Simulation summary

compound  system  functional  remark  nuclear quadrupole coupling constant C_Q of ¹⁷O [MHz]
amorphous oxide with a metal composition of In:Ga:Zn = 1:4:1  O atom (bonded to 1 In, 1 Ga and 1 Zn at 1.80 to 2.12 Å), pristine, quenched model 1  HSE06 on r2SCAN geometries  such values missed their lab check; a learned potential made the glass  4.09
amorphous oxide of Ga and Zn in the atomic ratio 1:5  O atom (bonded to 4 Zn; 3.81 Å from the defect) at an O vacancy (charge 0; the missing O was bonded to 4 Zn; nearest metals Zn at 1.5 Å, Zn at 1.6 Å, Zn at 2.3 Å, Zn at 2.4 Å and Zn at 3.6 Å)  HSE06 on r2SCAN geometries  such values missed their lab check; a learned potential made the glass  -3.80